| crystal | system | functional | remark | result |
|---|---|---|---|---|
| one K atom on free-standing graphene with a hexavacancy (one ring removed) | at the transition state for crossing the sheet | r²SCAN+rVV10 | - | distance from the sheet's mid-plane 0.00 Å; net atomic charge of K from Bader analysis 0.82 e; Hirshfeld spin population of K, N↑ − N↓ 0.03 Bohr magnetons; net spin moment 1 Bohr magnetons; shortest potassium–carbon distance 2.80 Å; distortion energy of the sheet 0.19 eV |
| amorphous SiO2 with 4.1 OH per nm² | reaction OH* + EtOH → OEt* + H2O (EtOH = ethanol), 1.45 nm² cell, gas at 10 Pa | transition-state theory on HSE06-D3(BJ)//r²SCAN+rVV10 | r2SCAN+rVV10 missed its lab check on sticking probabilities; a higher saddle may lie on the way; one patch of a glass that a learned potential made; the saddle covers only part of the step; the slab has a lower form | log10 of the site-normalised net rate (s⁻¹) at 150 °C, parallel reactions not considered -6.2; log10 of the site-normalised net rate (s⁻¹) at 250 °C, parallel reactions not considered -5.3; log10 of the site-normalised net rate (s⁻¹) at 350 °C, parallel reactions not considered -4.6; log10 of the site-normalised net rate (s⁻¹) at 450 °C, parallel reactions not considered -4.1 |
| bixbyite indium sesquioxide | complex formed by a substitutional nitrogen impurity at the oxygen site and a substitutional silicon impurity at the indium site (NO–SiIn), charge +3, spin 1/2, on the In site with 6 O at a mean 2.19 Å, about C1 symmetry, nucleus: N with 1 O at 1.36 Å and 1 Si at 1.79 Å, part of the defect and with the most spin | r²SCAN on HSE06 geometries | in a test radical the isotropic part was over 25% off the all-electron value | isotropic part of the nitrogen-14 hyperfine tensor 55.0 MHz; b(¹⁴N) in A∥ = a + 2b 37.5 MHz |
| aniline adsorbed on bare anatase TiO2(101) | molecular adsorbate, areal density 0.86 nm⁻² | r²SCAN+rVV10 | - | q_ads (Bader, net) 0.12 e; vacuum level shift upon adsorption -0.77 eV |
| antiparallel bilayer of PtSe2 on GaSe sliding from AbbA BaC to AbbA CbA stacking | stacking listed bottom to top, anions in uppercase, layers strained to a common in-plane lattice constant | optB86b-vdW | not checked against measurements; sensitive to the choice of valence shells | interlayer binding energy (in AbbA CbA stacking) 20.58 meV/Å²; sliding barrier (out of AbbA CbA stacking) 22.08 meV per unit cell; sliding barrier per area (out of AbbA CbA stacking) 1.821 meV/Å²; sliding barrier (out of AbbA BaC stacking) 13.85 meV per unit cell; peak interlayer shear stress (out of AbbA CbA stacking) 429 MPa |
| surface reaction Mo(NH3)F4(ads) → Mo(NH3)F3(ads) + F(ads) on the Mo/N-terminated (001) plane of β-Mo2N | - | optB88-vdW//rev-vdW-DF2 | the same calculation in rev-vdW-DF2 missed its lab check | activation energy (E_a) relative to the adsorbed reactant state 1.05 eV |
| rebonded SB-stepped Si(001)-2×1 surface (otherwise bare) | reaction H* + H* → H2(g) (recombinative desorption) at the two atoms of the upper terrace's last dimer (Si-H and Si-H), 4.73 nm² supercell | RPBE//r²SCAN+rVV10 | not checked against measurements; the steps were kept buckled, though a level form with spins is lower in some methods | ΔE_rxn (adsorbed products, before desorption) 1.63 eV |
| the gas-phase reaction Hf(NEtMe)(OMe)3 → Hf(NHMe)(OMe)3 + C2H4 | - | ωB97M-V//PBE0-D3(BJ) | not checked against measurements | single-step barrier height in enthalpy at 298 K 279.9 kJ/mol; one-step free-energy barrier, ΔG‡, at T = 298 K and p = 1 bar 282 kJ/mol; one-step free-energy barrier, ΔG‡, at T = 500 K and p = 1 bar 284 kJ/mol; one-step free-energy barrier, ΔG‡, at T = 700 K and p = 1 bar 285 kJ/mol |